Calculated properties

Compound, Symmetry, Method, Remark, E_f [eV per atom]
PtCu₂Al, "P2/m, no. 10", PBEsol, -, -0.4
InSnI₃, "C2/m, no. 12", PBEsol, -, -0.6
ordered HgS₀.₂₅Te₀.₇₅, "Cm, no. 8", PET-OMat-S+D3(BJ) (machine-learned potential), -, -0.1
LuCd₂, "P6/mmm, no. 191", r2SCAN, -, -0.3
Sr₂Fe₂OS₂Cl₂, "I4/mmm, no. 139", TM, doubtful: it includes the strain energy of another functional's geometry, -1.5
MgZnSn₂P₃Sb, "P1, no. 1", LAK, doubtful: it includes the strain energy of another functional's geometry, -0.3
MgIn2GeO6, R-3, BLYP, doubtful: it includes the strain energy of another functional's geometry, -1.7
B₂Al₂N₃As, "Cmm2, no. 35", RPA@r²SCAN, -, -0.4
Na₂SrSiO₄, "I-42m, no. 121", LDA, -, -2.8
SrAg₂Sn₂, "I4/mmm, no. 139", HSE06, doubtful: it includes the strain energy of another functional's geometry, -0.4
RaAlInBr₆, "R3, no. 146", rVV10, -, -1.5
CaCu₂SiO₄, "I-42m, no. 121", r2SCAN, -, -2.0
Mg5Co, P4/mmm, SCAN, -, 0.1
La₂Ag₄ZnIn₃, "Amm2, no. 38", PET-OMAD-S (machine-learned potential), -, -0.3
Li₂CdGeSe₂Te₂, "C2, no. 5", SevenNet-0 (machine-learned potential), -, -0.7
Sn₂Cd₃SSe₄, "Imm2, no. 44", r2SCAN, -, -0.6